H-terminated Ge(111) (one H per top Ge atom) with 2.4 HCl per nm² adsorbed, lateral cell area of 1.25 nm² by HSE06//r²SCAN+rVV10 (remark: a rebuilt layer, which a real surface needn't reach; r2SCAN+rVV10 missed its lab check on level shifts) -> shift of the vacuum level from the unmodified surface, relative to the potential deep in the slab 0.78 eV